Calculated properties

Ca6GaAl, (100) film, about 13 Å thick ({110} on the underlying tetragonal axes) by PBEsol → lattice constant a 5.242 Å, lattice constant b 18.76 Å, mean distance to the nearest neighbour 3.277 Å, height between the outermost atoms 10.62 Å
TaWMo$_{2}$Se$_{8}$ (Cm, monoclinic), $\mathrm{Mo_{Se}}^{×}$ center (site 8 of 8), 24-atom simulation cell by GFN1-xTB (tight binding) → density of states within about 0.4 eV of the Fermi level 0.147 states/eV per atom